SnGeO4 (space group Cmmm) by GGA-PBE → unit cell dimension a 6.527 Å, cell parameter along the b axis 6.645 Å, c-axis length 3.087 Å
Cu₂Zn (space group I4/mmm, tetragonal) by GGA-PBEsol → unit cell dimension a 2.623 Å, c-axis length 10.40 Å
hawleyite (CdS) by GGA-PBE → unit cell dimension a 5.932 Å, ρ_calc 4.597 g/cc, average nearest-neighbor distance 2.569 Å, minimum distance between any two atoms 2.569 Å; vs lab value: a = 5.82 Å (zincblende, synthetic), density 4.82 g/cm³ (cubic)
In₂Al₂N₃P (space group Cm, monoclinic), C replacing N (next to 2 Al), substitution level 1/12 by GGA-PBEsol → unit cell dimension a 12.89 Å, cell parameter along the b axis 3.422 Å, c-axis length 6.101 Å, mean distance between the dopant and its 2 nearest neighbours 1.955 Å, relative variation of the volume per atom 0.446 %
Ba₂Sn (space group Pnma, orthorhombic), In replacing Sn, substitution level 1/8 by GGA-PBEsol → unit cell dimension a 8.188 Å, cell parameter along the b axis 5.639 Å, c-axis length 10.65 Å, mean distance between the dopant and its 9 nearest neighbours 3.683 Å, relative variation of the volume per atom -1.371 %
Ge₃Si₃N₈ (space group R3, rhombohedral), C replacing N (next to 3 Ge), substitution level 1/16 by GGA-PBEsol → unit cell dimension a 9.451 Å, c-axis length 5.721 Å, mean distance between the dopant and its 3 nearest neighbours 1.863 Å, relative variation of the volume per atom 1.064 %
Cs₂AgBiBr₆ double perovskite by GGA-PBEsol → unit cell dimension a 11.19 Å; vs lab value: a = 11.271 Å (double perovskite)
Al₄AsP₃ (space group P-43m, cubic) by GGA-PBE → unit cell dimension a 5.561 Å
rock-salt SrSe (space group Fm-3m, cubic) by r²SCAN → unit cell dimension a 6.278 Å, ρ_calc 4.473 g/cc, average nearest-neighbor distance 3.139 Å, average distance d_avg from Se to the 6 nearest atoms 3.139 Å; vs lab value: a = 6.23 Å (cF8), density 4.54 g/cm³
HfZrTi₄N₆ (space group C2/m, monoclinic), C replacing N (next to 1 Hf, 3 Ti and 2 Zr), x_C = 16.7% by r²SCAN → unit cell dimension a 15.98 Å, cell parameter along the b axis 3.096 Å, c-axis length 5.368 Å, mean distance between the dopant and its 6 nearest neighbours 2.191 Å, relative variation of the volume per atom 1.259 %
InAs (space group I-4m2, tetragonal), with -1.5% equibiaxial strain applied parallel to (001) by GGA-PBEsol → unit cell dimension a 4.243 Å, c-axis length 6.186 Å
InGaAl₂Sb₄ (space group P3m1, trigonal), Pb replacing In, substitution level 1/4 by GGA-PBEsol → unit cell dimension a 4.418 Å, c-axis length 14.56 Å, mean distance between the dopant and its 4 nearest neighbours 2.903 Å, relative variation of the volume per atom 1.058 %
TaNbC₂ (space group C2/m, monoclinic) by GGA-PBE → unit cell dimension a 10.51 Å, cell parameter along the b axis 3.166 Å, c-axis length 8.943 Å, ρ_calc 11.03 g/cc, average nearest-neighbor distance 2.224 Å, conventional unit-cell parameter β 115.2 deg
TaTiC₂ (space group P4/mmm, tetragonal) by GGA-PBE → unit cell dimension a 3.123 Å, c-axis length 4.408 Å, ρ_calc 9.767 g/cc, average nearest-neighbor distance 2.204 Å, minimum distance between any two atoms 2.204 Å
PbZnS₂ (space group P6₃mc, hexagonal) by rev-vdW-DF2 → unit cell dimension a 3.891 Å, c-axis length 14.70 Å
GeS₂ (space group C2/m, monoclinic), Al replacing Ge, substitution level 1/12 by r2SCAN+D3(BJ) → unit cell dimension a 10.78 Å, cell parameter along the b axis 5.849 Å, c-axis length 5.806 Å, mean distance between the dopant and its 4 nearest neighbours 2.256 Å, relative variation of the volume per atom -0.561 %